Calculated properties

We ran LDA on bismuth on the tin site (site 3 of 3) in Sn5Se7 (C2/m, monoclinic) (6.67% Bi substitution) and found that its mean density of states in a window of roughly ±0.4 eV centred on E_F is 0.329 states/eV per atom.
We ran GGA-PBEsol on indium on the palladium site (5-fold site) in Y2Pd3PtGe4 (C222, orthorhombic) (sublattice concentration 1/9) and found that its mean density of states in a window of roughly ±0.4 eV centred on E_F is 0.491 states/eV per atom.